r2SCAN run on Ga7Ca2Ge (P-4m2) finished: number of 4p electrons per germanium atom in filled states = 2.7, centre of gravity of the occupied Ge 4p states with respect to the Fermi energy = -3.93 eV
r2SCAN+rVV10 run on C14H14N2O4Zn (P-1) finished: number of 2p electrons per carbon atom in filled states = 2.7, carbon 2p band centre (filled states only, valence band top at zero) = -4.98 eV, number of 2p electrons per oxygen atom in filled states = 4.8, oxygen 2p band centre (filled states only, valence band top at zero) = -2.88 eV